In5Al2As5Sb2 [R3m], Si substituting for Al (next to 1 As and 3 Sb), 25% Si by LDA (remark: doubtful) -> total spin moment per cell 0.000 μ_B, max. atomic spin moment m_s 0.000 μ_B
Ga5AlN6 [P31m, trigonal], C substituting for N (C_N) (site 1 of 3), 16.7% C doping by GGA-PBE (remark: doubtful) -> total spin moment per cell 0.142 μ_B, max. atomic spin moment m_s 0.033 μ_B
ordered Ge1.5Si1.5N4 [P31c, trigonal], neutral missing N atom (v_N) (next to 3 Si), supercell size: 28 atoms by revPBE (remark: doubtful) -> total spin moment per cell 1 μ_B
2H-tungsten diselenide, neutral missing W atom (v_W), supercell size: 24 atoms by r²SCAN (remark: doubtful: the moment doesn't fit the electron count, so bands are partly filled on this k-mesh) -> total spin moment per cell 1.875 μ_B, max. atomic spin moment m_s 0.251 μ_B
PZT 50/50 [P4mm, tetragonal], Bi substituting for Pb (Bi_Pb) (site 2 of 2), site fraction 1/8 by LDA (remark: doubtful) -> total spin moment per cell 0.001 μ_B, max. atomic spin moment m_s 0.000 μ_B
Na3HfF8 [Cmcm, orthorhombic], neutral H at an interstitial site (H_i), supercell size: 24 atoms by GGA-PBE -> total spin moment per cell 1 μ_B, max. atomic spin moment m_s 0.310 μ_B
CoF2 [P42/mnm], Fe substituting for Co, 1 in 8 by GGA-PBE (remark: doubtful: the moment doesn't fit the electron count, so bands are partly filled on this k-mesh) -> total spin moment per cell 1.309 μ_B, max. atomic spin moment m_s 3.653 μ_B
silicon dioxide [C2, monoclinic], N substituting for O (N_O) (site 5 of 5), 12.5% N doping by GGA-PBE -> total spin moment per cell 1 μ_B, max. atomic spin moment m_s 0.285 μ_B